DFT results

the reaction Ni(C2H5)Cl* → Ni(C2H4)Cl* + H* on Al-terminated Ni2Al3(10-11) was studied in harmonic transition-state theory on rev-vdW-DF2 (remark: this method missed its lab check on barriers; the barrier may be too low, as DFT didn't follow the whole path), where its decadic logarithm of the forward rate coefficient in s⁻¹ at 200 °C equals 10.0, its decadic logarithm of the forward rate coefficient in s⁻¹ at 300 °C equals 10.5 and its decadic logarithm of the forward rate coefficient in s⁻¹ at 400 °C equals 10.8.

the bond-breaking step CH3CH(CH3)OH* → CH3C(CH3)OH* + hydrogen adatom on molybdenum (110) with a preadsorbed PF3 density of 3.6 nm⁻² (1.12 nm² of surface per periodic cell) was studied in harmonic transition-state theory on RPBE//rev-vdW-DF2 (remark: may be too fast, as any rise to the separated fragments isn't counted), where its decadic logarithm of the forward rate coefficient in s⁻¹ at 200 °C equals -0.6, its decadic logarithm of the forward rate coefficient in s⁻¹ at 300 °C equals 1.6 and its decadic logarithm of the forward rate coefficient in s⁻¹ at 400 °C equals 3.2.

Within harmonic transition-state theory on r2SCAN+rVV10//rev-vdW-DF2, the reaction NiCp(NO)* → Ni(NO)* + (Cp)* on Ni/Si-terminated NiSi(111) precovered with 2.6 H per nm² (1.16 nm² of surface per periodic cell) (remark: the same calculation in rev-vdW-DF2 missed its lab check on clean surfaces' barriers; DFT didn't follow the whole path; may be too fast, as any rise to the separated fragments isn't counted) is found to have a decadic logarithm of the forward rate coefficient in s⁻¹ at 200 °C of 0.5, a decadic logarithm of the forward rate coefficient in s⁻¹ at 300 °C of 2.6, a decadic logarithm of the forward rate coefficient in s⁻¹ at 400 °C of 4.2 and a base-10 logarithm of the reaction probability per incident gas molecule at 300 °C, if not blocked by the layer of 0.0.

the reaction CH3OH* → CH2OH* + H* on Ir(111) precovered with 2.9 CH2CHCH2 per nm² (1.03 nm² cell) was studied in harmonic transition-state theory on optB88-vdW//rev-vdW-DF2 (remark: the same calculation in rev-vdW-DF2 missed its lab check on clean surfaces' barriers), where its decadic logarithm of the forward rate coefficient in s⁻¹ at 200 °C equals 2.7, its decadic logarithm of the forward rate coefficient in s⁻¹ at 300 °C equals 4.3, its decadic logarithm of the forward rate coefficient in s⁻¹ at 400 °C equals 5.4, its log10 of the site-normalized backward rate constant in s⁻¹ at unit coverages, 300 °C equals 5.9 and its base-10 logarithm of the reaction probability per incident gas molecule at 300 °C, if not blocked by the layer equals -6.6.

Within harmonic transition-state theory on optB88-vdW//rev-vdW-DF2, the surface reaction CH2CHC* → CHCHC* + H* over θ-CuAl2(101) (Al/Cu termination) (remark: the same calculation in rev-vdW-DF2 missed its lab check on barriers; the surface itself rearranges) is found to have a decadic logarithm of the forward rate coefficient in s⁻¹ at 200 °C of 2.1, a decadic logarithm of the forward rate coefficient in s⁻¹ at 300 °C of 4.1, a decadic logarithm of the forward rate coefficient in s⁻¹ at 400 °C of 5.5 and a log10 of the site-normalized backward rate constant in s⁻¹ at unit coverages, 300 °C of 4.0.

Within harmonic transition-state theory on r2SCAN+rVV10//rev-vdW-DF2, the CHCHO* + O* → CHCO* + OH* step on the (100) surface of Rh (remark: the same calculation in rev-vdW-DF2 missed its lab check on barriers) is found to have a log10 of the forward rate constant in s⁻¹ at 200 °C, per site at unit coverages of -4.1, a log10 of the forward rate constant in s⁻¹ at 300 °C, per site at unit coverages of -1.1, a log10 of the forward rate constant in s⁻¹ at 400 °C, per site at unit coverages of 1.0 and a log10 of the site-normalized backward rate constant in s⁻¹ at unit coverages, 300 °C of -2.7.

the splitting of adsorbed N(CH3)2 into adsorbed CH3NCH2 and one hydrogen adatom on Si-terminated Mo3Si(110) with silicon predeposited at an areal density of 11.8 atoms/nm² (1.35 nm² of surface per periodic cell) was studied in harmonic transition-state theory on rev-vdW-DF2 (remark: this method missed its lab check on clean surfaces' barriers; the surface itself rearranges; the barrier may be too low, as DFT didn't follow the whole path), where its decadic logarithm of the forward rate coefficient in s⁻¹ at 200 °C equals -2.3, its decadic logarithm of the forward rate coefficient in s⁻¹ at 300 °C equals 0.2, its decadic logarithm of the forward rate coefficient in s⁻¹ at 400 °C equals 2.0 and its log10 of the site-normalized backward rate constant in s⁻¹ at unit coverages, 300 °C equals 1.0.

Within harmonic transition-state theory on RPBE//rev-vdW-DF2, the reaction Zr(cyclo[CCHCHCHCH])(CH3)2(Cp)* → Zr(CH3)2(Cp)* + cyclo[CCHCHCHCH]* on Si-terminated ZrSi2(021) (axes c < a < b) (remark: the path may rise further; only an estimate, as no saddle converged) is found to have a decadic logarithm of the forward rate coefficient in s⁻¹ at 200 °C of 0.5, a decadic logarithm of the forward rate coefficient in s⁻¹ at 300 °C of 2.8, a decadic logarithm of the forward rate coefficient in s⁻¹ at 400 °C of 4.5 and a log10 of the site-normalized backward rate constant in s⁻¹ at unit coverages, 300 °C of 1.6.